When the reaction Hf* + 4 F* + 4 SiI4(g) → Hf vacancy + HfI4(g) + 4 SiFI3(g) at a top Hf atom (originally bonded to 6 F) on HfF4 (100) surface (1.52 nm² cell) is calculated with r2SCAN+rVV10 (remark: this method missed its lab check on which materials etch), the ΔE_rxn per atom removed (overall reaction) is 2.67 eV. We ran transition-state theory on ωB97M-V//r2SCAN+rVV10 on HfI4 adsorbed on a full inhibitor layer of (dimethylamino)trimethylsilane (bound by SiMe3(NMe2) + H* → SiC3H9* + C2H7N; 2.8 per nm²) on amorphous SiO2 with 4.1×10¹⁴ OH/cm² (1.45 nm² cell, gas at 10 Pa) (remark: not checked against measurements; one patch of a glass that a learned potential made; the slab has a lower form; with estimated vibrations) and found that its log10 of the fractional coverage of physisorbed or chemisorbed intact molecules in equilibrium with the gas at 250 °C, not counting reactions is -9.6. We ran LAK + a wind-force scattering model on the jump of one solute W atom into a neighboring Ta vacancy in tantalum (Ta) (Im-3m, No. 229) (2.86 Å jump with fractional vector 0.5, 0.5, 0.5) (remark: the same calculation in r2SCAN missed its lab check; its sign is often wrong in transition metals) and found that its wind effective charge–resistivity product K for current along the hop direction (negative if the atom is pushed with the electrons) is 78 μΩ cm. When Ti7Cl16 (Pnnm) is calculated with r2SCAN+rVV10//rev-vdW-DF2 (remark: not checked against measurements; open d shells are described poorly without a U; a lower electronic state may exist), the free energy of formation at 200 °C from solid titanium and Cl2 gas at 1 bar, with harmonic phonons is -1.638 eV atom⁻¹, the free energy of formation at 300 °C from solid titanium and Cl2 gas at 1 bar, with harmonic phonons is -1.580 eV atom⁻¹ and the free energy of formation at 400 °C from solid titanium and Cl2 gas at 1 bar, with harmonic phonons is -1.523 eV atom⁻¹. We ran r2SCAN molecular dynamics on a recoiling O atom in Al2O3 (corundum structure, bonded to 4 Al, 190-atom cell at 0 K, kicked about 3° off [-1010], 48° from pointing at a bonded neighbour, on a line that passes 0.1 Å from the O atom 2.5 Å ahead) (remark: this method missed its lab check in oxides; the damage healed quickly in one run near room temperature) and found that its TDE for any surviving defect is 21.6 eV and its threshold displacement energy for Frenkel pair formation (not necessarily involving the struck atom) is 21.6 eV. We ran LAK on r2SCAN geometries on a Ga atom (bonded to 5 O at 1.86 to 2.06 Å) (the highest in coupling of 3 such) in amorphous 2:2:1 indium-gallium-zinc oxide (defect-free, quenched sample 5) (remark: such values missed their lab check; a learned potential made the glass) and found that its ⁷¹Ga quadrupolar coupling constant C_Q is 3.2 MHz. When Pbca Hf0.5Zr0.5O2 doped with 6.25% Sc on the cation sublattice, with 1.56% charge-compensating plus 1.56% uncompensated vacancies on the O sublattice (stress-free, one quasi-random Hf15Zr15Sc2O62 cell) is calculated with HSE06 on r2SCAN+rVV10 geometries (remark: not checked against measurements), the calculated band gap Eg (counting any defect levels) is 2.10 eV. When tetrakis(dimethylamido)hafnium adsorbed on a full inhibitor layer of 1-hexyne (bound by BuCCH → C6H9* + ½ H2; 6.3 per nm²), less one molecule per cell, on bare Ru(0001) (1.57 nm² cell) is calculated with r2SCAN+rVV10 (remark: not checked against measurements), the non-dissociative adsorption energy (negative if bound) is -0.60 eV.